DFT results

[rev-vdW-DF2] AlH(CH3) adsorbed on the CO-precovered Al-terminated RuAl(100) surface (11.2 CO/nm²), 1.07 nm² cell (remark: the layer rearranges into a higher form than its reference, and a lower one may exist; an adsorbed state may be short-lived): net Bader charge of the adsorbate = 0.95 e, ΔΦ (after minus before adsorption) = -0.08 eV, highest-frequency harmonic mode of the adsorbate = 3080 cm⁻¹
[HSE06 (partly with r²SCAN force constants) + T-matrix and Boltzmann transport] 3C-silicon carbide, point defect Fe_Si, charge +2, 2 unpaired electrons, no free-carrier scattering, 1e20 defects/cm³, 300 K, relaxation-time approximation (remark: the same calculation in r2SCAN missed its lab check on dopants that give free carriers; the defect's scattering is probably a little low; leaves out scattering by the defect's spin or reorientation; may not be converged in the phonon mesh; from a small supercell, whose images affect the defect strongly): phonon frequency at 50% thermal conductivity accumulation = 2.7 THz, phonon MFP at 50% thermal conductivity accumulation = 1200 nm
[DFT-r2SCAN] alpha-alumina (R-3c, No. 167), Cl_O–Cl_O center, in its lowest form at each charge (remark: not checked against measurements): Ω_rel for q = +2 with EF at the valence-band maximum = 25.5 Å³, relaxation volume in charge state +2 with the Fermi level at the conduction band minimum = 41.4 Å³, ∂E^f/∂ε_biax, (001) plane, tensile ε > 0, q = +2, EF = VBM = -392 meV/%, strain derivative of the defect formation energy for uniaxial stress along [100] (tensile strain positive), charge state +2, EF at the VBM, minimum over defect orientations = -167 meV/%, upper limit over orientations of the formation energy vs. tensile strain slope, uniaxial stress along [100], charge +2, Fermi energy at the valence band edge = -118 meV/%
[r²SCAN+rVV10 on rescaled r²SCAN geometries] tantalum hemicarbide (P-3m1, No. 164), point defect F_i, most stable site, F next to 4 Ta, F taken from HF with release of H2 (remark: not checked against measurements): solution energy without ZPE correction = 1.76 eV, solution energy including r2SCAN zero-point energy = 1.75 eV
[RPBE//rev-vdW-DF2] reaction CoO(EtCp)* → Co(EtCp)* + O* on Co(0001): activation energy (Ea) relative to the adsorbed reactant state = 0.49 eV
[rev-vdW-DF2] α-cristobalite SiO2(101) with a single-silanol density of 4.9 nm⁻², band of the antisymmetric C-H stretch of CH3 bonded to two Al (the higher in wavenumber of 2 such; one mode per cell) at the reacting site after the step O-SiMe3* + Al2Me6 → O-Al2Me5* + SiMe4 (earlier: SiMe3(NMe2) binds at O-H and loses NMe2 as HNMe2), 1.6 nm² cell (remark: not checked against measurements; the product may have lower forms): IR band intensity per simulation cell (electric field along the surface normal) = 0.0 km/mol
[DFT-r2SCAN] amorphous indium gallium zinc oxide with an atomic ratio of In:Ga:Zn = 3:2:1, O vacancy (charge +2) (remark: not checked against measurements; a learned potential made the glass; with the core hole its sign may differ; some sites aren't minima in HSE06; some sites include a lasting rearrangement of the glass): O 1s initial-state core-level shift, 1σ across 36 sites, per-site mean over O within 4 Å of the defect, relative to the same atoms without the defect = 0.13 eV
[DFT-r2SCAN] ZB gallium arsenide, Mg_Ga–Li_i center, charge 0, C2v symmetry, local vibrational mode: the 3rd highest of 6: proportion of the vibrational mode's kinetic energy localised on the lithium of the defect = 0.82, fraction of the mode's kinetic energy on one As atom 2.52 Å from the defect Li atom = 0.04, fraction of the mode's kinetic energy on one As atom 2.51 Å from the defect Li atom = 0.04, proportion of the vibrational mode's kinetic energy localised on the magnesium of the defect = 0.04, tilt of the defect Li atom's oscillation direction away from ⟨110⟩ = 2 degrees